Computed values

With DFT-HSE06, we obtain for complex of one oxygen vacancy and 2 hydrogen atoms near the a-SiO₂/a-InGaZnO₄ interface (at a depth of 6.4 Å in amorphous InGaZnO₄ from interface 1) (remark: one site in one model; a nearby site is lower; a lower state of another sort isn't counted; a lower structure may be missing; the passivant doesn't stay bonded at the defect; not checked against measurements) a total binding energy with respect to 2 isolated H atoms (positive = stable), with the charge state held at +2 of 5.62 eV.
With HISS, we obtain for an O vacancy with added 2 H near the interface of amorphous Al2O3 on amorphous InGaZn4O7 (0.7 Å into the amorphous Al2O3 from interface 1) (remark: one site in one model; includes a wider rearrangement of the stack; a lower structure may be missing; the passivant doesn't stay bonded at the defect; not checked against measurements) a total energy gain from adding 2 free H atoms, with the Fermi level at the top of the valence band of amorphous InGaZn₄O₇ of 11.48 eV and a total energy gain from adding 2 free H atoms, with the Fermi level in the middle of the gap of amorphous InGaZn₄O₇ of 8.09 eV.
Calculations on an O vacancy with added 2 H near the interface of amorphous Al2O3 on amorphous In3GaZn2O8 (0.4 Å into the amorphous Al2O3 from interface 2) with HISS (remark: one site in one model; a nearby site is lower; a lower state of another sort isn't counted; includes a wider rearrangement of the stack; a lower structure may be missing; the passivant doesn't stay bonded at the defect; the defect moves or rebonds away from this site; its depth differs with its charge; not checked against measurements) yield a total energy gain from adding 2 free H atoms, with the Fermi level at the top of the valence band of amorphous In₃GaZn₂O₈ of 9.89 eV and a total energy gain from adding 2 free H atoms, with the Fermi level in the middle of the gap of amorphous In₃GaZn₂O₈ of 6.71 eV.
With HISS, we obtain for complex of one oxygen vacancy and 2 hydrogen atoms near the a-Al₂O₃/a-InGa₃Zn₂O₈ interface (at a depth of 5.2 Å in amorphous Al₂O₃ from interface 1) (remark: one site in one model; not checked against measurements) a total binding energy with respect to 2 isolated H atoms (positive = stable), with the charge state held at +1 of 3.78 eV and a total binding energy with respect to 2 isolated H atoms (positive = stable), with the charge state held at 0 of 5.47 eV.
With HISS, we obtain for a complex of one oxygen vacancy and 2 additional hydrogen atoms near the boundary between an amorphous Al₂O₃ film and bixbyite-phase In₂O₃(001) (at a depth of 5.2 Å in amorphous Al₂O₃ from interface 1) (remark: one site in one model; a nearby site is lower; a lower state of another sort isn't counted; a lower structure may be missing; the passivant doesn't stay bonded at the defect; includes a wider rearrangement of the stack; not checked against measurements) a binding energy (positive if bound) relative to 2 free H atoms (Fermi level at the VBM of bixbyite In2O3) of 12.27 eV and a binding energy (positive if bound) relative to 2 free H atoms (Fermi level at mid-gap of bixbyite In2O3) of 8.72 eV.
Calculations on complex of one oxygen vacancy and 2 hydrogen atoms near the a-Al₂O₃/a-InGaZnO₄ interface (at a depth of 1.6 Å in amorphous InGaZnO₄ from interface 2) with HISS (remark: one site in one model; not checked against measurements) yield a binding energy of 2 H relative to free atoms (positive = bound), with the Fermi level at the conduction band minimum of amorphous InGaZnO₄ of 4.61 eV.